Relaxed structures from a DFT study of these cases:
- MoF6 adsorbed on a full inhibitor layer of acetylacetone (enol) (bound by Hacac → C5H7O2* + ½ H2; 3.3 per nm²) on bare Mo(110)
- the reaction MoF6 → MoF4* + F* + F* at a full inhibitor layer of acetylacetone (enol) (bound by Hacac → C5H7O2* + ½ H2; 3.3 per nm²) on bare Mo(110)
- the reaction MoF6 → MoF5* + F* at a full inhibitor layer of acetylacetone (enol) (bound by Hacac → C5H7O2* + ½ H2; 3.3 per nm²) on bare Mo(110)
- the reaction [C5H7O2]* + MoF6 → F* + [C5H7O2]MoF5* at a full inhibitor layer of acetylacetone (enol) (bound by Hacac → C5H7O2* + ½ H2; 3.3 per nm²) on bare Mo(110)

They can include metastable forms and reference structures, such as a clean host or a free molecule. Learned potentials proposed many of the starting structures, and made any amorphous part.

A slab (C25F6H35Mo89O10, net moment 1.7 μB), relaxed in r2SCAN+rVV10 with the first 44 atoms held:
165
Lattice="12.9631 0 0 -6.1003 11.8623 0 0 0 27.5" pbc="T T F"
Mo 6.482 0 6
Mo 9.15 0.539 6
Mo 11.819 1.078 6
Mo 1.525 1.618 6
Mo 4.194 2.157 6
Mo 6.863 2.696 6
Mo 9.532 3.235 6
Mo -0.762 3.774 6
Mo 1.906 4.314 6
Mo 4.575 4.853 6
Mo 7.244 5.392 6
Mo -3.05 5.931 6
Mo -0.381 6.47 6
Mo 2.288 7.01 6
Mo 4.957 7.549 6
Mo 7.625 8.088 6
Mo -2.669 8.627 6
Mo 0 9.166 6
Mo 2.669 9.706 6
Mo 5.338 10.245 6
Mo -4.957 10.784 6
Mo -2.288 11.323 6
Mo 0 0 8.223
Mo 2.669 0.539 8.223
Mo 5.338 1.078 8.223
Mo 8.007 1.618 8.223
Mo 10.676 2.157 8.223
Mo 0.381 2.696 8.223
Mo 3.05 3.235 8.223
Mo 5.719 3.774 8.223
Mo 8.388 4.314 8.223
Mo -1.906 4.853 8.223
Mo 0.763 5.392 8.223
Mo 3.431 5.931 8.223
Mo 6.1 6.47 8.223
Mo 8.769 7.01 8.223
Mo -1.525 7.549 8.223
Mo 1.144 8.088 8.223
Mo 3.813 8.627 8.223
Mo 6.482 9.166 8.223
Mo -3.813 9.706 8.223
Mo -1.144 10.245 8.223
Mo 1.525 10.784 8.223
Mo 4.194 11.323 8.223
Mo 9.148 0.519 10.416
Mo 11.809 1.066 10.425
Mo 6.869 2.682 10.417
Mo 9.528 3.274 10.446
Mo -0.753 3.765 10.43
Mo 1.9 4.329 10.368
Mo 7.275 5.397 10.45
Mo 7.635 8.057 10.437
Mo -2.699 8.654 10.408
Mo 5.35 10.237 10.446
Mo -2.29 11.317 10.446
Mo 1.54 1.601 10.461
Mo 4.204 2.139 10.493
Mo 4.593 4.859 10.483
Mo -3.019 5.951 10.48
Mo -0.384 6.492 10.483
Mo 2.284 7.032 10.504
Mo 4.961 7.545 10.458
Mo -0.01 9.175 10.495
Mo 2.675 9.702 10.514
Mo -4.953 10.804 10.499
Mo 0.388 11.852 10.476
Mo 6.451 9.154 12.524
Mo 12.876 0.103 12.614
Mo 5.249 1.117 12.601
Mo 8.049 1.626 12.621
Mo 10.697 2.148 12.557
Mo 0.405 2.789 12.573
Mo 2.926 3.243 12.623
Mo 8.403 4.284 12.599
Mo 0.743 5.404 12.615
Mo 3.504 5.85 12.589
Mo -1.6 7.7 12.626
Mo -3.817 9.792 12.647
Mo 1.491 10.832 12.636
Mo 5.901 3.789 12.689
Mo 6.128 6.365 12.741
Mo 8.855 6.986 12.696
Mo 1.175 8.056 12.727
Mo 3.831 8.667 12.665
Mo -1.151 10.298 12.655
Mo 4.168 11.309 12.677
Mo 2.586 0.56 12.776
Mo -1.684 4.845 12.788
O 8.762 0.08 14.129
O 9.722 5.524 14.133
O 5.237 2.502 14.21
O -1.391 3.19 14.168
O 4.693 6.512 14.239
O 5.645 11.223 14.227
O 1.213 0.373 14.323
O 0.911 6.492 14.298
F 7.364 7.006 14.266
O 0.284 10.163 14.323
O 2.555 8.543 14.421
C 7.606 9.822 14.391
C 9.288 2.423 14.531
C 3.78 4.356 14.462
C 5.069 5.166 14.534
C 3.938 2.904 14.587
C -0.365 5.905 14.601
C -1.355 7.006 14.647
C 6.103 9.956 14.557
C 8.351 1.311 14.711
C 10.727 2.198 14.697
C -2.797 6.769 14.666
C -4.483 10.975 14.73
H 8.884 3.36 14.938
H 7.925 8.954 14.963
H 3.008 4.761 15.129
H -1.072 7.786 15.36
H 6.517 0.693 15.616
C 0.235 9.878 15.596
H -1.858 9.99 15.635
H 3.687 1.15 15.724
C 2.288 8.474 15.696
H -0.638 1.261 15.762
C 3.482 2.213 15.831
H 0.457 4.255 15.751
C 5.815 5.033 15.838
C 7.447 1.19 15.883
C 11.277 1.522 15.904
C -0.247 5.083 15.866
H 6.705 5.657 15.859
C 5.555 9.466 15.862
H 4.474 9.599 15.888
H 2.413 2.343 16.001
H 6.111 3.999 16.002
H 8.443 7.071 15.996
C -3.441 7.171 15.97
H 5.804 8.418 16.018
H 10.714 0.619 16.134
H 4.02 7.293 16.138
H -1.215 4.677 16.162
H -3.172 8.203 16.194
C -4.107 10.989 16.195
H 7.215 2.172 16.293
C 1.213 9.155 16.258
C -1.02 10.281 16.275
H -1.065 11.37 16.369
H -3.276 11.637 16.441
H 2.482 6.609 16.64
C 3.058 7.539 16.567
H -3.902 9.99 16.572
H 7.944 0.617 16.677
H 11.185 2.213 16.75
H 4.039 2.585 16.699
H 5.171 5.323 16.677
H 0.099 5.739 16.674
H 5.98 10.051 16.687
H -4.982 11.372 16.735
H -3.005 6.56 16.767
F 9.351 3.947 17.085
H 1.049 8.996 17.316
H -1.13 9.834 17.261
H 3.175 7.937 17.575
F 6.999 3.466 18.246
F 7.451 6.109 18.422
Mo 8.523 4.615 18.622
F -2.892 5.749 18.886
F 8.801 3.773 20.227

A slab (C25F6H35Mo89O10), relaxed in r2SCAN+rVV10 with the first 44 atoms held:
165
Lattice="12.9631 0 0 -6.1003 11.8623 0 0 0 27.5" pbc="T T F"
Mo 6.482 0 6
Mo 9.15 0.539 6
Mo 11.819 1.078 6
Mo 1.525 1.618 6
Mo 4.194 2.157 6
Mo 6.863 2.696 6
Mo 9.532 3.235 6
Mo -0.762 3.774 6
Mo 1.906 4.314 6
Mo 4.575 4.853 6
Mo 7.244 5.392 6
Mo -3.05 5.931 6
Mo -0.381 6.47 6
Mo 2.288 7.01 6
Mo 4.957 7.549 6
Mo 7.625 8.088 6
Mo -2.669 8.627 6
Mo 0 9.166 6
Mo 2.669 9.706 6
Mo 5.338 10.245 6
Mo -4.957 10.784 6
Mo -2.288 11.323 6
Mo 0 0 8.223
Mo 2.669 0.539 8.223
Mo 5.338 1.078 8.223
Mo 8.007 1.618 8.223
Mo 10.676 2.157 8.223
Mo 0.381 2.696 8.223
Mo 3.05 3.235 8.223
Mo 5.719 3.774 8.223
Mo 8.388 4.314 8.223
Mo -1.906 4.853 8.223
Mo 0.763 5.392 8.223
Mo 3.431 5.931 8.223
Mo 6.1 6.47 8.223
Mo 8.769 7.01 8.223
Mo -1.525 7.549 8.223
Mo 1.144 8.088 8.223
Mo 3.813 8.627 8.223
Mo 6.482 9.166 8.223
Mo -3.813 9.706 8.223
Mo -1.144 10.245 8.223
Mo 1.525 10.784 8.223
Mo 4.194 11.323 8.223
Mo 11.789 1.068 10.426
Mo 1.541 1.589 10.443
Mo 6.872 2.689 10.435
Mo -0.743 3.757 10.393
Mo 1.898 4.319 10.367
Mo 7.652 8.08 10.377
Mo -2.682 8.663 10.4
Mo -2.295 11.315 10.445
Mo 0.36 11.852 10.443
Mo 9.125 0.521 10.466
Mo 4.215 2.153 10.492
Mo 9.531 3.262 10.454
Mo 4.57 4.85 10.499
Mo 7.235 5.379 10.464
Mo -3.029 5.943 10.459
Mo -0.385 6.474 10.482
Mo 2.275 7.008 10.517
Mo 4.947 7.543 10.458
Mo 0.009 9.182 10.525
Mo 2.659 9.696 10.544
Mo 5.351 10.248 10.48
Mo -4.961 10.797 10.503
Mo 0.366 2.703 12.503
Mo 5.246 1.079 12.606
Mo 8.036 1.56 12.575
Mo 10.679 2.173 12.578
Mo 2.932 3.214 12.598
Mo 8.39 4.405 12.59
Mo 0.735 5.361 12.618
Mo 3.512 5.769 12.615
Mo 6.128 6.581 12.614
Mo 8.801 6.981 12.593
Mo -1.611 7.672 12.634
Mo 3.805 8.626 12.628
Mo 6.507 9.042 12.596
Mo -0.053 0.124 12.657
Mo 2.617 0.581 12.733
Mo -1.773 4.757 12.677
Mo -3.821 9.764 12.662
Mo -1.133 10.252 12.661
Mo 4.216 11.282 12.707
Mo 5.889 3.721 12.844
Mo 1.14 7.961 12.768
Mo 1.528 10.877 12.792
O 9.721 5.394 14.044
O 4.832 6.275 14.204
O 5.691 11.219 14.232
O 1.311 0.25 14.326
O 5.135 2.344 14.29
F 7.452 3.735 14.312
O 0.284 9.888 14.29
O 0.798 6.364 14.355
O 2.572 8.304 14.391
C 7.594 9.735 14.43
O 2.889 11.003 14.405
C 9.411 1.589 14.453
H 8.689 2.43 14.454
C 3.678 4.212 14.526
C -0.502 5.796 14.549
C -2.897 6.691 14.537
C 8.444 0.394 14.6
C 3.822 2.748 14.612
C 5.017 4.903 14.578
C 6.1 9.932 14.564
C -1.465 6.924 14.662
C -4.438 10.842 14.759
H 7.861 8.868 15.022
H 2.896 4.611 15.184
H 12.144 1.236 15.527
H 8.139 6.991 15.493
H -1.207 7.629 15.453
H 0.27 4.055 15.584
C 0.213 9.59 15.573
H -1.884 9.721 15.571
H 3.565 0.993 15.743
C 10.13 1.949 15.688
C -0.481 4.838 15.722
C 9.208 7.064 15.712
C 2.315 8.262 15.668
H 0.527 11.857 15.698
C 7.552 0.545 15.806
C 3.316 2.046 15.831
H -1.454 4.362 15.849
H 7.284 1.592 15.937
H 2.237 2.14 15.948
C 5.711 4.827 15.917
H 6.656 5.371 15.916
C 5.506 9.445 15.851
H 4.427 9.598 15.852
H 4.062 7.102 16.048
H -3.514 8.071 16.043
H 5.728 8.389 15.996
H 5.928 3.799 16.199
C 1.2 8.885 16.228
C -1.053 9.983 16.235
C -4.089 10.855 16.232
C 11.34 1.295 16.257
O 9.554 2.838 16.414
H -1.1 11.068 16.367
H 11.095 0.269 16.549
H 9.418 6.372 16.531
C 3.145 7.39 16.544
H -3.203 11.42 16.488
H -0.262 5.388 16.647
H -3.983 9.85 16.632
H 8.067 0.208 16.713
H 3.819 2.444 16.721
H 5.061 5.26 16.686
H 2.569 6.479 16.749
H 5.926 10.005 16.696
H -4.932 11.33 16.748
H 11.661 1.84 17.142
H -1.183 9.508 17.207
H 1.042 8.713 17.285
H 3.355 7.866 17.503
F 8.598 5.041 17.911
F 7.32 2.853 18.021
Mo 9.125 3.277 18.273
F 10.919 3.77 18.5
F 9.549 1.469 18.576
F 8.899 3.45 20.106

A slab (C25F6H35Mo89O10), relaxed in r2SCAN+rVV10 with the first 44 atoms held:
165
Lattice="12.9631 0 0 -6.1003 11.8623 0 0 0 27.5" pbc="T T F"
Mo 6.482 0 6
Mo 9.15 0.539 6
Mo 11.819 1.078 6
Mo 1.525 1.618 6
Mo 4.194 2.157 6
Mo 6.863 2.696 6
Mo 9.532 3.235 6
Mo -0.762 3.774 6
Mo 1.906 4.314 6
Mo 4.575 4.853 6
Mo 7.244 5.392 6
Mo -3.05 5.931 6
Mo -0.381 6.47 6
Mo 2.288 7.01 6
Mo 4.957 7.549 6
Mo 7.625 8.088 6
Mo -2.669 8.627 6
Mo 0 9.166 6
Mo 2.669 9.706 6
Mo 5.338 10.245 6
Mo -4.957 10.784 6
Mo -2.288 11.323 6
Mo 0 0 8.223
Mo 2.669 0.539 8.223
Mo 5.338 1.078 8.223
Mo 8.007 1.618 8.223
Mo 10.676 2.157 8.223
Mo 0.381 2.696 8.223
Mo 3.05 3.235 8.223
Mo 5.719 3.774 8.223
Mo 8.388 4.314 8.223
Mo -1.906 4.853 8.223
Mo 0.763 5.392 8.223
Mo 3.431 5.931 8.223
Mo 6.1 6.47 8.223
Mo 8.769 7.01 8.223
Mo -1.525 7.549 8.223
Mo 1.144 8.088 8.223
Mo 3.813 8.627 8.223
Mo 6.482 9.166 8.223
Mo -3.813 9.706 8.223
Mo -1.144 10.245 8.223
Mo 1.525 10.784 8.223
Mo 4.194 11.323 8.223
Mo 11.787 1.063 10.429
Mo 1.541 1.587 10.443
Mo 6.874 2.699 10.447
Mo -0.738 3.747 10.388
Mo 1.905 4.319 10.363
Mo 7.648 8.077 10.391
Mo -2.683 8.649 10.401
Mo 0.356 11.857 10.447
Mo 9.123 0.522 10.459
Mo 4.218 2.152 10.495
Mo 9.536 3.26 10.453
Mo 4.569 4.851 10.494
Mo 7.242 5.389 10.469
Mo -3.021 5.936 10.453
Mo -0.378 6.477 10.472
Mo 2.278 7.014 10.507
Mo 4.941 7.547 10.451
Mo 0 9.181 10.528
Mo 2.651 9.7 10.54
Mo 5.347 10.247 10.474
Mo -4.963 10.795 10.502
Mo -2.3 11.306 10.454
Mo 0.367 2.696 12.501
Mo 5.238 1.087 12.61
Mo 8.05 1.569 12.565
Mo 10.663 2.139 12.585
Mo 2.932 3.209 12.592
Mo 8.434 4.416 12.626
Mo -1.749 4.745 12.622
Mo 0.744 5.385 12.588
Mo 3.498 5.781 12.604
Mo 6.08 6.569 12.6
Mo 8.728 7.068 12.591
Mo -1.638 7.576 12.644
Mo 3.79 8.632 12.631
Mo 6.466 9.072 12.588
Mo -1.138 10.215 12.648
Mo -0.05 0.139 12.672
Mo 2.617 0.59 12.732
Mo -3.833 9.767 12.689
Mo 4.194 11.291 12.711
Mo 5.906 3.75 12.849
Mo 1.111 7.987 12.782
Mo 1.529 10.89 12.795
O 9.903 5.017 14.158
O 4.791 6.297 14.211
O 5.671 11.277 14.242
O 1.323 0.248 14.332
O 5.144 2.37 14.287
F 7.433 3.851 14.345
O 0.842 6.431 14.328
O 0.292 9.827 14.267
C -2.842 6.395 14.422
O 2.598 8.329 14.402
C 7.54 9.753 14.441
O 2.847 11.064 14.427
C 3.654 4.215 14.516
C 8.338 0.434 14.613
C 9.262 1.643 14.555
H 8.596 2.516 14.562
C 3.826 2.755 14.608
C 4.982 4.926 14.577
C -0.397 5.776 14.55
C 6.063 9.982 14.565
C -1.475 6.791 14.7
H 8.033 7.017 14.707
C -4.433 10.821 14.737
H 7.773 8.894 15.053
H 2.872 4.604 15.179
C 9.002 6.92 15.264
H 0.647 4.108 15.417
H -1.339 7.494 15.522
H -1.89 9.65 15.496
H 6.426 0.075 15.577
C -0.221 4.737 15.635
C 0.204 9.529 15.555
H 3.602 0.998 15.749
C 10.059 1.879 15.738
H -1.097 4.098 15.703
H -3.696 7.877 15.704
C 2.328 8.254 15.673
C 7.388 0.528 15.789
C 3.327 2.046 15.827
C 5.455 9.453 15.828
H 4.373 9.575 15.82
H 2.245 2.114 15.937
C 5.653 4.855 15.928
H 5.696 8.396 15.939
H 7.199 1.577 16.016
H 6.552 5.467 15.96
H 8.782 6.19 16.047
H 4.076 7.099 16.072
H 11.875 0.879 16.228
H 5.943 3.838 16.184
C 1.191 8.847 16.224
C -1.08 9.888 16.195
C -4.058 10.801 16.203
H 4.349 11.714 16.225
O 9.964 3.038 16.292
H -1.137 10.965 16.375
C 10.813 0.838 16.486
H -3.192 11.399 16.454
H -0.083 5.223 16.608
C 3.153 7.383 16.556
H -3.892 9.788 16.565
H 7.828 0.056 16.674
H 3.81 2.463 16.719
H 4.959 5.216 16.695
H 5.853 9.991 16.697
H 2.576 6.471 16.755
H -4.908 11.217 16.759
H -1.234 9.37 17.14
H 1.013 8.655 17.275
F -2.402 5.574 17.444
H 3.348 7.861 17.517
H 10.709 1.016 17.555
F 8.199 4.655 17.613
Mo 9.862 3.918 18.033
F -1.395 3.249 18.378
F 9.051 2.315 18.605
F 9.788 4.508 19.793

A slab (C25H35Mo88O10), relaxed in r2SCAN+rVV10 with the first 44 atoms held:
158
Lattice="12.9631 0 0 -6.1003 11.8623 0 0 0 25" pbc="T T F"
Mo 6.482 0 6
Mo 9.15 0.539 6
Mo 11.819 1.078 6
Mo 1.525 1.618 6
Mo 4.194 2.157 6
Mo 6.863 2.696 6
Mo 9.532 3.235 6
Mo -0.762 3.774 6
Mo 1.906 4.314 6
Mo 4.575 4.853 6
Mo 7.244 5.392 6
Mo -3.05 5.931 6
Mo -0.381 6.47 6
Mo 2.288 7.01 6
Mo 4.957 7.549 6
Mo 7.625 8.088 6
Mo -2.669 8.627 6
Mo 0 9.166 6
Mo 2.669 9.706 6
Mo 5.338 10.245 6
Mo -4.957 10.784 6
Mo -2.288 11.323 6
Mo 0 0 8.223
Mo 2.669 0.539 8.223
Mo 5.338 1.078 8.223
Mo 8.007 1.618 8.223
Mo 10.676 2.157 8.223
Mo 0.381 2.696 8.223
Mo 3.05 3.235 8.223
Mo 5.719 3.774 8.223
Mo 8.388 4.314 8.223
Mo -1.906 4.853 8.223
Mo 0.763 5.392 8.223
Mo 3.431 5.931 8.223
Mo 6.1 6.47 8.223
Mo 8.769 7.01 8.223
Mo -1.525 7.549 8.223
Mo 1.144 8.088 8.223
Mo 3.813 8.627 8.223
Mo 6.482 9.166 8.223
Mo -3.813 9.706 8.223
Mo -1.144 10.245 8.223
Mo 1.525 10.784 8.223
Mo 4.194 11.323 8.223
Mo 11.791 1.067 10.427
Mo 1.535 1.59 10.431
Mo 6.871 2.682 10.391
Mo 9.536 3.256 10.445
Mo -0.743 3.752 10.402
Mo 1.906 4.321 10.372
Mo 7.649 8.09 10.399
Mo -2.701 8.665 10.418
Mo 9.13 0.52 10.463
Mo 4.229 2.167 10.453
Mo 4.585 4.854 10.506
Mo 7.25 5.391 10.451
Mo -3.031 5.948 10.47
Mo -0.386 6.473 10.488
Mo 2.273 7.012 10.521
Mo 4.949 7.545 10.455
Mo -0.003 9.176 10.52
Mo 2.66 9.701 10.55
Mo 5.339 10.251 10.48
Mo -4.974 10.787 10.488
Mo -2.316 11.299 10.454
Mo 0.368 11.854 10.457
Mo 0.38 2.688 12.514
Mo 2.72 0.609 12.587
Mo 5.249 1.082 12.585
Mo 8.013 1.625 12.586
Mo 10.678 2.146 12.583
Mo 2.946 3.234 12.614
Mo 8.367 4.339 12.564
Mo 0.752 5.346 12.638
Mo 3.518 5.807 12.632
Mo 6.13 6.524 12.639
Mo 8.803 7.005 12.605
Mo 3.81 8.626 12.645
Mo 6.465 9.026 12.589
Mo -0.035 0.112 12.696
Mo 5.892 3.723 12.722
Mo -1.739 4.741 12.675
Mo -1.616 7.667 12.662
Mo -1.146 10.216 12.656
Mo 4.246 11.299 12.73
Mo 1.132 7.975 12.753
Mo -3.859 9.743 12.824
Mo 1.54 10.855 12.785
O 9.673 5.366 13.978
O -4.581 11.584 14.049
O 5.299 2.324 14.267
H 8.493 2.562 14.278
O 4.896 6.248 14.265
O 0.782 6.395 14.342
O 0.276 9.931 14.309
O 5.722 11.273 14.311
C 9.264 1.691 14.424
O 2.563 8.31 14.4
O 2.857 11.099 14.406
C 3.826 4.152 14.537
C 5.161 4.868 14.538
C 8.375 0.484 14.599
C 3.974 2.695 14.572
C -0.497 5.772 14.558
C -2.937 6.614 14.566
C 7.378 9.498 14.583
C 5.972 9.944 14.633
C -1.502 6.863 14.675
C -4.423 10.387 14.821
H 3.075 4.553 15.229
H 7.478 8.585 15.158
H 3.561 0.849 15.531
H -1.264 7.574 15.47
H 6.491 0.153 15.633
H 0.395 4.095 15.594
H 8.118 6.834 15.566
C 0.199 9.601 15.58
H -1.905 9.667 15.593
C 3.408 1.91 15.717
C 9.906 2.227 15.665
C -0.393 4.839 15.746
H 6.928 5.213 15.741
C 2.273 8.22 15.667
C 7.473 0.577 15.811
H 2.338 2.087 15.834
C 5.957 4.726 15.819
C 9.185 6.902 15.779
C 5.215 9.491 15.847
H 4.155 9.73 15.779
H -1.338 4.321 15.917
H 11.809 1.326 15.961
H 6.137 3.675 16.044
H 3.932 6.922 16.023
H 5.345 8.421 15.988
H 7.322 1.624 16.073
O 9.652 3.351 16.076
H -3.55 7.893 16.165
C 1.171 8.864 16.227
C -1.075 9.966 16.245
C -4.171 10.682 16.274
H 10.48 0.276 16.385
C 10.821 1.31 16.429
H -1.154 11.051 16.359
H 9.423 6.152 16.543
C 3.042 7.274 16.531
H -3.263 11.242 16.462
H -0.162 5.428 16.646
H 7.934 0.061 16.661
H 3.921 2.182 16.651
H 5.402 5.171 16.657
H 2.401 6.409 16.736
H 5.623 10.007 16.727
H -5.015 11.272 16.657
H -4.131 9.756 16.847
H -1.182 9.501 17.224
H 0.989 8.658 17.275
H 10.895 1.66 17.457
H 3.302 7.73 17.488

A slab (C25F6H35Mo89O10, net moment 1.1 μB), relaxed in r2SCAN+rVV10 with the first 44 atoms held:
165
Lattice="12.9631 0 0 -6.1003 11.8623 0 0 0 27.5" pbc="T T F"
Mo 6.482 0 6
Mo 9.15 0.539 6
Mo 11.819 1.078 6
Mo 1.525 1.618 6
Mo 4.194 2.157 6
Mo 6.863 2.696 6
Mo 9.532 3.235 6
Mo -0.762 3.774 6
Mo 1.906 4.314 6
Mo 4.575 4.853 6
Mo 7.244 5.392 6
Mo -3.05 5.931 6
Mo -0.381 6.47 6
Mo 2.288 7.01 6
Mo 4.957 7.549 6
Mo 7.625 8.088 6
Mo -2.669 8.627 6
Mo 0 9.166 6
Mo 2.669 9.706 6
Mo 5.338 10.245 6
Mo -4.957 10.784 6
Mo -2.288 11.323 6
Mo 0 0 8.223
Mo 2.669 0.539 8.223
Mo 5.338 1.078 8.223
Mo 8.007 1.618 8.223
Mo 10.676 2.157 8.223
Mo 0.381 2.696 8.223
Mo 3.05 3.235 8.223
Mo 5.719 3.774 8.223
Mo 8.388 4.314 8.223
Mo -1.906 4.853 8.223
Mo 0.763 5.392 8.223
Mo 3.431 5.931 8.223
Mo 6.1 6.47 8.223
Mo 8.769 7.01 8.223
Mo -1.525 7.549 8.223
Mo 1.144 8.088 8.223
Mo 3.813 8.627 8.223
Mo 6.482 9.166 8.223
Mo -3.813 9.706 8.223
Mo -1.144 10.245 8.223
Mo 1.525 10.784 8.223
Mo 4.194 11.323 8.223
Mo 11.79 1.058 10.421
Mo 1.536 1.587 10.428
Mo 6.883 2.701 10.442
Mo -0.738 3.74 10.388
Mo 1.907 4.317 10.361
Mo 4.937 7.548 10.448
Mo 7.648 8.087 10.404
Mo -2.696 8.658 10.414
Mo 0.357 11.858 10.448
Mo 9.125 0.522 10.463
Mo 4.24 2.171 10.468
Mo 9.538 3.264 10.455
Mo 4.569 4.855 10.492
Mo 7.239 5.389 10.467
Mo -3.022 5.938 10.459
Mo -0.382 6.47 10.476
Mo 2.271 7.014 10.511
Mo -0.007 9.179 10.528
Mo 2.651 9.7 10.548
Mo 5.336 10.249 10.477
Mo -4.976 10.786 10.486
Mo -2.314 11.299 10.458
Mo 0.374 2.671 12.507
Mo 2.715 0.605 12.6
Mo 5.244 1.096 12.605
Mo 8.054 1.567 12.562
Mo 10.692 2.12 12.584
Mo 2.941 3.217 12.587
Mo 8.434 4.42 12.62
Mo -1.725 4.721 12.633
Mo 0.753 5.371 12.597
Mo 3.5 5.782 12.604
Mo 6.068 6.545 12.603
Mo 8.72 7.08 12.592
Mo 3.787 8.622 12.647
Mo 6.437 9.041 12.589
Mo -0.033 0.111 12.696
Mo -1.653 7.581 12.657
Mo -1.159 10.196 12.656
Mo 4.23 11.292 12.728
Mo 1.108 7.982 12.773
Mo -3.849 9.761 12.824
Mo 1.535 10.884 12.793
Mo 5.909 3.732 12.861
O 9.901 5.016 14.132
O -4.598 11.61 14.073
O 4.793 6.25 14.225
O 5.186 2.326 14.32
F 7.445 3.829 14.338
O 0.837 6.42 14.323
O 0.283 9.847 14.259
O 5.702 11.27 14.289
C -2.843 6.387 14.426
O 2.572 8.316 14.41
O 2.852 11.064 14.42
C 9.315 1.64 14.535
H 8.653 2.519 14.509
C 3.676 4.15 14.548
C 8.369 0.448 14.611
C 3.861 2.697 14.601
C 4.993 4.881 14.599
C -0.402 5.759 14.552
C 7.362 9.517 14.585
C 5.962 9.947 14.627
C -1.476 6.777 14.701
H 8.031 6.893 14.763
C -4.436 10.398 14.82
H 2.885 4.526 15.206
H 7.449 8.621 15.181
C 9.01 6.878 15.298
H 0.642 4.103 15.442
H -1.34 7.475 15.528
H -1.917 9.593 15.526
C 0.183 9.551 15.548
H 6.48 0.071 15.615
H 3.446 0.85 15.552
C 3.27 1.908 15.728
H -1.104 4.102 15.73
C -0.226 4.736 15.651
H -3.729 7.862 15.696
C 2.271 8.215 15.672
C 7.433 0.553 15.795
C 10.04 1.911 15.774
H 2.195 2.069 15.817
C 5.209 9.447 15.825
H 4.148 9.676 15.769
C 5.673 4.821 15.947
H 5.346 8.372 15.912
H 7.223 1.604 15.996
H 6.579 5.424 15.97
H 3.923 6.922 16.046
H 8.867 6.159 16.108
H 5.952 3.804 16.211
C 1.148 8.84 16.219
C -1.1 9.928 16.178
H -1.193 11.016 16.241
H 4.321 11.737 16.248
H 11.83 0.924 16.306
O 9.943 3.07 16.272
C -4.155 10.634 16.278
C 10.762 0.86 16.537
H -3.253 11.2 16.473
H -0.092 5.236 16.617
C 3.044 7.295 16.553
H 7.896 0.115 16.687
H 3.753 2.192 16.673
H 4.986 5.196 16.715
H 5.614 9.915 16.731
H -4.998 11.186 16.712
H 2.399 6.446 16.803
H -4.082 9.683 16.807
H -1.215 9.503 17.174
H 0.956 8.641 17.266
F -2.376 5.579 17.506
H 3.32 7.78 17.492
H 10.628 1.028 17.603
F 8.218 4.596 17.699
Mo 9.898 3.923 18.151
F -1.349 3.231 18.368
F 9.112 2.301 18.732
F 9.887 4.578 19.896
